Bi2FeAlO6 (R-3), Co incorporated on the Fe sublattice, 1 of 4 replaced; r²SCAN+rVV10 (remark: not the ground state); net spin moment of the cell 19 μB; largest spin moment on one atom 4.059 μB
delafossite LaCuO2, Nb incorporated on the La sublattice, 1 of 8 replaced; SOGGA (remark: doubtful: the moment doesn't fit the electron count, so bands are partly filled on this k-mesh); net spin moment of the cell 0.939 μB; largest spin moment on one atom 0.669 μB
SiO2 (P6322), Re substituting for Si, 25% Re; PBEsol+SOC; net spin moment of the cell 1.001 μB; largest orbital moment on one atom, in size 0.160 μB
YbMnSb2 (P4/nmm), neutral Sb-site vacancy (8-fold site), supercell of 32 atoms; r²SCAN (remark: doubtful: the moment doesn't fit the electron count, so bands are partly filled on this k-mesh); net spin moment of the cell 0.592 μB; largest spin moment on one atom 4.080 μB
Ga6N2P3As (P3m1), Te substituting for As, 1 in 4; r²SCAN (remark: doubtful: the moment doesn't fit the electron count, so bands are partly filled on this k-mesh); net spin moment of the cell 0.556 μB; largest spin moment on one atom 0.037 μB
ordered Cs0.5Na2.5Bi (P3m1), neutral Na-site vacancy (next to 4 Bi, 1 Cs and 6 Na), supercell of 32 atoms; revPBE0 (remark: doubtful: the k-mesh, or the interpolation on it, may be too coarse); net spin moment of the cell 3 μB; largest spin moment on one atom 0.261 μB
SO3 (P21/c), Sn substituting for S, 1 in 8; PBEsol+SOC; net spin moment of the cell 2 μB; largest spin moment on one atom 0.727 μB; largest orbital moment on one atom, in size 0.015 μB
pseudobrookite magnesium dititanate, Ga incorporated on the Mg sublattice, 16.7% Ga-doped; r²SCAN; net spin moment of the cell 1 μB; largest spin moment on one atom 0.089 μB